Simulation summary

| Compound | Case | Theory | Remark | Binding energy of H relative to interstitial H at 4.9 Å into the amorphous In₂O₃, positive for bound, EF at the a-In₂O₃ VBM [eV] | Hydrogen binding energy with respect to interstitial H 4.9 Å into amorphous In₂O₃ (positive = bound), Fermi level in the middle of the amorphous In₂O₃ band gap [eV] | H binding energy relative to interstitial H 4.9 Å into a-In₂O₃, positive if bound, EF at the CBM of a-In₂O₃ [eV] |
|---|---|---|---|---|---|---|
| C on O's site with added H near the interface of amorphous HfO2 on amorphous In2O3 | 6.4 Å into the amorphous In2O3 from interface 1 | HSE | one site in one model; includes a wider rearrangement of the stack; an unsure charge correction; its depth differs with its charge; not checked against measurements | -0.28 | -0.28 | -0.28 |